Simulation summary

At the PBEsol level, a S substitutional on Ru in CsCl-type RuAl (remark: not checked against measurements) shows an algebraically smallest eigenvalue of Pij, the elastic dipole tensor (positive if the crystal expands) of 4.8 eV, a middle principal value of the elastic dipole tensor Pij (positive = expands the crystal) of 4.8 eV and a P1 (elastic dipole principal values ordered P1 ≥ P2 ≥ P3, positive for dilatation of the crystal) of 9.6 eV. At the r2SCAN+rVV10 on rescaled r2SCAN geometries level, a He interstitial in Al (space group Fm-3m, cubic) (in equilibrium with helium at 1 bar, assuming no compound precipitates) (remark: not checked against measurements) shows a log₁₀ solubility of He (He/host atomic ratio) at 100 °C of -58.0, a log₁₀ solubility of He (He/host atomic ratio) at 400 °C of -34.6 and a log₁₀ solubility of He (He/host atomic ratio) at 800 °C of -23.7. According to DD-PBE0 on HSE06 geometries, an Os substitutional on Si in 4H-SiC (space group P6_3mc, hexagonal) (4H polytype, charge +2, spin 1, on the quasi-cubic site of Si, about C3v symmetry, nucleus: C with 4 Si at 1.88 to 1.89 Å, 4.8 Å from the atom with the most spin, mean of 3 alike) has an A_iso(¹³C) of 1.40 MHz, a b(¹³C) (where A∥ = a + 2b) of 0.63 MHz and a Voronoi spin population of the atom of 0.009 electrons. At the RPBE//rev-vdW-DF2 level, the reaction ScCp3(g) + SiH4(g) → ScSi(s) + 3 CpH(g) + 1/2 H2(g) (remark: this method missed its lab check, putting depositions too far uphill) shows a reaction energy (electronic) of 0.81 eV, a free energy of reaction, ΔGr, at 200 °C and a partial pressure of 1 bar for each gas of -0.27 eV, a free energy of reaction, ΔGr, at 300 °C and a partial pressure of 1 bar for each gas of -0.51 eV and a free energy of reaction, ΔGr, at 400 °C and a partial pressure of 1 bar for each gas of -0.74 eV. According to r2SCAN, a Zn interstitial in rhombohedral LaAlO3 (lowest-energy state along the hop path) (remark: rough, as the host's stress is far from linear; not checked against measurements) has a P_min (q = +2, EF at VBM), lowest principal value of the elastic dipole tensor Pij (P > 0 for expansion) of 14.4 eV, an intermediate principal value of the elastic dipole tensor (positive = expansive) for charge state +2, Fermi level at the VBM of 16.8 eV and a largest principal value of the elastic dipole tensor in charge state +2 with the Fermi level at the VBM (positive for lattice expansion) of 35.1 eV. At the r2SCAN level, an O atom (neighbours Ga at 1.99 Å (which has 5 O), In at 2.15 Å (5 O), In at 2.18 Å (6 O), In at 2.45 Å (5 O); 2.8 Å from the defect) at an O vacancy (charge +2; the missing O was bonded to 3 In; nearest metals In at 2.7 Å, In at 2.7 Å, Ga at 2.8 Å, In at 2.9 Å and In at 3.2 Å) in In-Ga-O in the amorphous phase (In:Ga at. ratio 1:1) (remark: not checked against measurements; a learned potential made the glass; without the cell's charged background, about 0.2 eV higher per unit of positive charge; with the core hole its sign may differ) shows an initial-state chemical shift of the O 1s binding energy from its mean in the defect-free film of 0.10 eV and an O 1s binding energy shift in the initial-state approximation, relative to the same atom without the defect of 0.42 eV. According to RPBE//rev-vdW-DF2, SiH3CH3 adsorbed on the Ti-precovered Si-terminated C54-TiSi2(111) surface (17.6 Ti/nm²) (slab cell with a surface area of 1.36 nm²) (remark: the same calculation in rev-vdW-DF2 missed its lab check on clean surfaces; the program warned about an electronic state; an adsorbed state may be short-lived; it may split as it lands) has a chemisorption or physisorption energy (negative if bound) of -1.40 eV. According to RPBE//r2SCAN+rVV10, the reaction NH3(g) → N(surface) + 3/2 H2(g) on silver (111) surface, bare before adsorption, with 13.9 × 10¹⁴ N atoms/cm² adsorbed (0.86 nm² slab cell) (remark: r2SCAN+rVV10 missed its lab check; a rebuilt layer, which a real surface needn't reach; the slab may be too thin) has a mean energy change of the reaction on going from zero to this coverage of 3.91 eV. According to ωB97M-V/SMD//B3LYP-D4, the fourth intermediate in the aqueous cleavage of the Si-N bond of SiF3-N(SiH3)2 (a cluster model of silicon nitride) by HF (6 further explicit waters, etchant at 1 mol/L, associative path; at this point: adduct) has a Si-N WBO (bond to leaving group) of 0.40, a q_IAO(central Si) of 1.95 e, a charge of the departing N atom in the intrinsic atomic orbital basis of -1.09 e and a Wiberg bond index of the newly formed Si–O bond of 0.54. At the transition-state theory on r2SCAN+rVV10 level, a single Ag adatom on a WS2 monolayer (remark: this method missed its lab check on barriers; only a scale, as the barrier is under 3 kT) shows a single-path hopping rate in the most favourable direction at 25 °C of 8.7e+10 s⁻¹, a single-path hopping rate in the most favourable direction at 100 °C of 1.4e+11 s⁻¹, a single-path hopping rate in the most favourable direction at 250 °C of 2.3e+11 s⁻¹ and a single-path hopping rate in the most favourable direction at 400 °C of 3.1e+11 s⁻¹. According to PBEsol, the band of the Si-H stretch of SiH bonded to Ge and two Si (one mode per cell) beside the reacting site before the step BH3(g) → BH2* + H* (at two bonded surface atoms (bare Ge and bare Ge)) on otherwise H-saturated Si(110) surface (1.3 nm² per periodic cell) (remark: not checked against measurements; rough, from few k-points) has an integrated IR absorption intensity per cell, summed over both in-plane polarisations of 60 km/mol. According to r2SCAN+rVV10//rev-vdW-DF2, the decomposition of surface-bound IrF6 to surface-bound IrF5 and F on Si-terminated IrSi(011) (b < a < c) bearing an Ir precoverage of 19.1 per nm² (slab cell with a surface area of 1.57 nm²) (remark: the same calculation in rev-vdW-DF2 missed its lab check on clean surfaces' barriers; the surface itself rearranges) has a transition-state energy relative to the adsorbed reactant of 0.30 eV and a transition-state energy referenced to the vapour-phase reactant of -2.70 eV. At the HSE06 on r2SCAN geometries level, an excess Ge atom in non-crystalline La2O3 (Fermi level at the middle of the band gap) (remark: not checked against measurements; a learned potential made the glass; this method may prefer other sites) shows an equilibrium charge state of 2 e. According to HSE06, a P substitutional on Si paired with a S substitutional on O in low quartz (SiO2) (defect charge 0, electron spin 1/2, point symmetry ~C1) (remark: this charge is never the stable one) has a total net spin on oxygen atoms of 0.23 electrons, a total net spin on phosphorus atoms of 0.40 electrons, a total net spin on sulfur atoms of 0.35 electrons and a total net spin on silicon atoms of 0.02 electrons. At the TASK on r2SCAN geometries level, heavily doped AlSb (F-43m) with 1.56% substitution of Sb by Si ([Si] = 2.7×10²⁰ cm⁻³) (without spin-orbit coupling, r2SCAN+rVV10 cell size and shape kept as before doping, periodically spaced neutral dopants) (remark: not checked against measurements) shows a no. of itinerant holes per dopant atom of 1. At the DD-RSH-CAM level, a K substitutional on Ge in quartz-type GeO2 (remark: this charge state isn't settled) shows a closest potassium–oxygen distance, charge state -2 of 2.44 Å, a potassium displacement from the lattice site in the -2 charge state of 1.23 Å, a closest potassium–oxygen distance, charge state -3 of 2.50 Å and a potassium displacement from the lattice site in the -3 charge state of 0.32 Å.